According to rev-vdW-DF2, molybdenum tin sulfide (MoSn₂S₆) in C2/m has a formation energy of -0.51 eV per atom.
According to DFT (PBEsol), tin carbide (Sn₉C) in Cm has a formation energy of 0.29 eV per atom.
At the DFT (PBEsol) level, silver sulfide (AgS₃) in Im3̄m shows a formation energy of 0.13 eV per atom.
At the PW91 level, cesium rhodium platinum fluoride (Cs₄RhPtF₁₂) in P3̄m1 (remark: doubtful: it includes the strain energy of another functional's geometry) shows a formation energy of -2.40 eV per atom.
At the PET-MAD-S 1.6 (machine-learned potential) level, Al3NPAs in P3m1 shows a formation energy of -0.62 eV per atom.
According to LAK, cubic LaTiO₃ (remark: doubtful: it includes the strain energy of another functional's geometry) has a formation energy of -3.52 eV per atom.
According to DFT (PBEsol), intermetallic TiPdAgGa in F4̄3m has a formation energy of -0.34 eV per atom.
At the SevenNet-l3i5 (machine-learned potential) level, Ti₆BSi₂ in P6̄2m shows a formation energy of -0.69 eV per atom.
At the revTPSS level, vanadium niobium silicide (VNbSi₂) in R3̄m (remark: doubtful: it includes the strain energy of another functional's geometry) shows a formation energy of -0.16 eV per atom.
At the SevenNet-0 (machine-learned potential) level, CdPb₃S₂Te₂ in Cmm2 shows a formation energy of -0.43 eV per atom.
At the MACE-MPA-0 (machine-learned potential) level, SbNbSe₄ in Cmmm shows a formation energy of -0.32 eV per atom.
At the optB88-vdW level, TiTeSe in P3m1 shows a formation energy of -0.97 eV per atom.
Experiment gives LiBr (Fm-3m) a formation enthalpy of -83.9 kcal/mol (NaCl type, 298 K). According to DFT (PBEsol), rocksalt LiBr in Fm3̄m has a formation energy of -1.68 eV per atom.
According to LAK, intermetallic AuAg₂Cu₃ in Fmm2 (remark: doubtful: it includes the strain energy of another functional's geometry) has a formation energy of 0.30 eV per atom.
According to DFT (PBE), indium gallium phosphide (InGa₂P₃) in P6₃mc has a formation energy of -0.32 eV per atom.
According to DFT (r2SCAN), VMoSe2 in P-3m1 (remark: doubtful: it includes the strain energy of another functional's geometry) has a formation energy of -0.27 eV per atom.
At the PET-OMat-S (machine-learned potential) level, ReSTe in P6̄m2 (remark: doubtful: it includes the strain energy of another functional's geometry) shows a formation energy of 0.01 eV per atom.
According to DFT (PBE), niobium germanide (NbGe₃) in Pm3̄n has a formation energy of 0.15 eV per atom.
At the WC level, Sn₂Ge₂Se₃Te in P4/mmm (remark: doubtful: it includes the strain energy of another functional's geometry) shows a formation energy of -0.26 eV per atom.
At the DFT (PBE) level, palladium bismuth sulfide (Pd₃Bi₂S₂) in C2/m shows a formation energy of -0.35 eV per atom.
According to DFT (PBEsol), bismuth aluminum ruthenium oxide (Bi₂AlRuO₆) in R3 (remark: doubtful: it includes the strain energy of another functional's geometry) has a formation energy of -1.51 eV per atom.
In the lab, ZnSiO3 (phase not stated) shows a formation enthalpy of -1260 kJ/mol (298 K). According to DFT (PBE), ZnSiO3 in R32 has a formation energy of -1.99 eV per atom.
According to DFT (PBE), MoGeSi in P4/mmm (remark: doubtful: it includes the strain energy of another functional's geometry) has a formation energy of -0.28 eV per atom.
At the rev-vdW-DF2 level, Mn2PBr in P-6m2 shows a formation energy of 0.14 eV per atom.